MgMnGaO<sub>4</sub> (P4<sub>1</sub>22) by r2SCAN+U and HSE06 => highest polar longitudinal frequency 763 cm-1
Pb2Ti3O8 (C2/m) by r2SCAN and r2SCAN+rVV10 => highest polar longitudinal frequency 713 cm-1
BaAu2O2 (I41/amd) by r2SCAN => highest polar longitudinal frequency 581 cm-1
gallium orthovanadate (I-4) by r2SCAN => highest polar longitudinal frequency 1010 cm-1
dipotassium tetrabromopalladate (P4/mmm) by r2SCAN and r2SCAN+rVV10 => highest polar longitudinal frequency 255 cm-1
ditantalum pentoxide (C2/m) by r2SCAN => highest polar longitudinal frequency 1008 cm-1
silver indium tungsten oxide (P2/c) by r2SCAN => highest polar longitudinal frequency 947 cm-1
delafossite YCuO2 (R-3m) by r2SCAN => highest polar longitudinal frequency 725 cm-1
Mg3Si4O10(O2) (Cc) by r2SCAN and r2SCAN+rVV10 => highest polar longitudinal frequency 1166 cm-1
In<sub>2</sub>IrO<sub>6</sub> (Pnnm) by r2SCAN and HSE06 => highest polar longitudinal frequency 749 cm-1
La<sub>2</sub>ZnCrO<sub>6</sub> (P-1) by r2SCAN+U and HSE06 => highest polar longitudinal frequency 713 cm-1
TlScTe2 (R-3m) by r2SCAN and r2SCAN+rVV10 => highest polar longitudinal frequency 252 cm-1
Co(BF<sub>4</sub>)F (C2/c) by r2SCAN+U and HSE06 => highest polar longitudinal frequency 1150 cm-1
GeSiO<sub>4</sub> (I-4) by r2SCAN => highest polar longitudinal frequency 1116 cm-1
Mg3MnTe4 (P-4m2) by r2SCAN+rVV10 and PBEsol+U => highest polar longitudinal frequency 291 cm-1
aeschynite-type YCrWO<sub>6</sub> by r2SCAN+U and HSE06 => highest polar longitudinal frequency 895 cm-1
CaMg2P2 (P-3m1) by r2SCAN => highest polar longitudinal frequency 401 cm-1
NiCr<sub>2</sub>TiO<sub>6</sub> (R3) by r2SCAN+U and HSE06 => highest polar longitudinal frequency 755 cm-1
tantalum dioxide fluoride (Cc) by r2SCAN => highest polar longitudinal frequency 1070 cm-1
MnFe<sub>3</sub>O<sub>5</sub> (Cmcm) by r2SCAN+U and HSE06 => highest polar longitudinal frequency 647 cm-1
In<sub>2</sub>Ga<sub>3</sub>P<sub>3</sub>S<sub>3</sub> (Pmm2) by r2SCAN => highest polar longitudinal frequency 395 cm-1
ZnMnAl<sub>4</sub>Se<sub>8</sub> (P-4) by r2SCAN+rVV10 and HSE06 => highest polar longitudinal frequency 402 cm-1
Ca<sub>4</sub>Ru<sub>6</sub>O<sub>19</sub> (I23) by r2SCAN and HSE06 => highest polar longitudinal frequency 708 cm-1
CrO(OH) (R3m) by r2SCAN+U+rVV10 and HSE06 => highest polar longitudinal frequency 2645 cm-1
Ba<sub>3</sub>Se<sub>2</sub>S (P-3m1) by r2SCAN and r2SCAN+rVV10 => highest polar longitudinal frequency 235 cm-1
Ce(IO3)4 (P42/n) by r2SCAN and r2SCAN+rVV10 => highest polar longitudinal frequency 830 cm-1
antifluorite dilithium sulfide by r2SCAN => highest polar longitudinal frequency 469 cm-1
chalcopyrite Ga<sub>2</sub>AsP by r2SCAN => highest polar longitudinal frequency 383 cm-1
BaAl2Sb2O7 (R32) by r2SCAN => highest polar longitudinal frequency 1019 cm-1
NH<sub>4</sub>V<sub>3</sub>O<sub>7</sub> (P-1) by r2SCAN+U+rVV10 and HSE06 => highest polar longitudinal frequency 3463 cm-1
SrWF<sub>5</sub> (C2/c) by r2SCAN+U and HSE06 => highest polar longitudinal frequency 590 cm-1
LaInO3 (P63/mmc) by r2SCAN => highest polar longitudinal frequency 631 cm-1